Within PBEsol, W_Sc in Zn4RhSc in F-43m, cubic (substituted fraction x = 1/4) is found to have a net spin moment of the cell of 2.925 μB and a largest spin moment on one atom of 1.397 μB.

The (110) surface of MgIn2Ga in I-4m2 (8.8 Å film) was studied in optB88-vdW (remark: doubtful: it includes the strain energy of another functional's geometry), where its surface energy equals 0.53 J/m².

InGeTe3 in P-31m, trigonal was studied in rVV10, where its bulk modulus equals 27 GPa.

AlPtO4 in Pmmm, orthorhombic was studied in r2SCAN, where its volume equals 10.1 Å³ per atom.

The (110) surface of Rb2CuCl2Br2 in Cmce (9.8 Å film) was studied in PBEsol (remark: doubtful: the run may have ended in a false, metastable or unconverged electronic or spin state), where its work function equals 5.28 eV.

Within r2SCAN+SOC, Cl_P (next to 4 Sc, 4 Ti and 1 Zr) in Ti2ZrScP2 in I4mm, tetragonal (substituted fraction x = 1/10) is found to have a density of states within about 0.4 eV of the Fermi level of 0.615 states/eV per atom.

Within SevenNet-l3i5 (machine-learned potential), Zn4STeSe2 in Pm, monoclinic is found to have a volume of 24.2 Å³ per atom.

Within HSE06, the (001) FeLaSi2 surface in Cmcm, orthorhombic (8.0-Å-thick slab) is found to have a magnetic moment of 0.65 μB per atom.